First-principles data

[hybrid DFT (HSE06)] HZO (Pc), Gaᵢ migration, an ordered alloy, path: the lowest for long-range travel along one line, charge +3 (remark: not checked against measurements): activation energy for migration = 2.17 eV